First-principles data

Formula; Case; Method; Remark; Distance from Er to N (the 3 nearest N) [Å]; Stretching force constant between Er and N (the 3 nearest N) [eV/Å²]; Distance from Er to N (the 4th nearest N) [Å]; Stretching force constant between Er and N (the 4th nearest N) [eV/Å²]
beta-Si3N4; erbium replacing silicon, charge -1; GGA-PBEsol; its small supercell probably lowers the symmetry; 2.08; 15.7; 2.10; 13.9